Computed values

| compound | space group | theory | avg. distance from W to its 8 NNs [Å] | avg. distance from Re to its 8 NNs [Å] |
|---|---|---|---|---|
| MoReTe₈W₂ | Pm | PBE+D3(BJ) | 2.781 | 2.769 |